Simulation summary

(010)-oriented MoTa$_{2}$Ti surface [No. 71], slab thickness = 6.9 Å | LDA (VWN) | calculated bandgap energy: 0.00 eV
θ-TaN [P-6m2], Pd substituting for Ta, 5.56% Pd | HSEsol | density of states N(E) averaged over approximately E$_{F}$ ± 0.4 eV: 0.092 states/eV per atom
(100)-oriented RaLi$_{2}$GeSe$_{4}$ surface [No. 121], slab thickness = 3.5 Å | r²SCAN | E$_{surf}$: 0.41 J m⁻²
(010)-oriented Ti$_{2}$Se$_{3}$ surface [No. 11], slab thickness = 8.8 Å | r²SCAN | E$_{vac}$ − E$_{F}$: 4.78 eV
(110)-oriented InCuCoNb surface [No. 216], slab thickness = 6.5 Å | HISS+SOC (remark: doubtful: it includes the strain energy of another functional's geometry) | E$_{surf}$: 1.85 J m⁻²
Ba$_{2}$CN$_{2}$Br$_{2}$ [No. 12], Br-site Te, 1 out of 8 | HSE06 | calculated width of the largest electronic gap close to E$_{F}$: 2.974 eV | calculated energy gap between occupied and unoccupied states: 1.375 eV | net spin magnetic moment per cell: 1 μB | maximum spin magnetic moment on a single atom: 0.654 μB
In$_{2}$CdAlAg$_{4}$La$_{2}$ [No. 99] | revTPSS (remark: doubtful: it includes the strain energy of another functional's geometry) | enthalpy of mixing ΔH$_{mix}$ from the P4/mmm end members LaAg$_{2}$AlIn and LaAg$_{2}$CdIn: 2.713 meV/atom
Al$_{2}$Np [No. 227], neutral Np-site vacancy, periodic cell with 24 atoms | LDA | density of states N(E) averaged over approximately E$_{F}$ ± 0.4 eV: 1.798 states/eV per atom | spin polarization near the Fermi level: 63.66 % | net spin magnetic moment per cell: 27.94 μB | maximum spin magnetic moment on a single atom: 3.553 μB
(100)-oriented ZnNbTi$_{2}$ surface [No. 139], slab thickness = 5.9 Å | HSE06 | calculated bandgap energy: 0.00 eV
(10-10)-oriented Zn$_{3}$S$_{2}$Se surface [No. 157], slab thickness = 5.8 Å | LDA (remark: doubtful: it includes the strain energy of another functional's geometry) | E$_{surf}$: 0.56 J m⁻²
(010)-oriented V$_{2}$Sc$_{2}$O$_{7}$ surface [No. 12], slab thickness = 8.9 Å | HISS | electron affinity (EA): 2.25 eV
GaSi$_{3}$C$_{3}$N [No. 6] | HSE06 | average distance d$_{avg}$ from Si to the 4 nearest atoms: 1.865 Å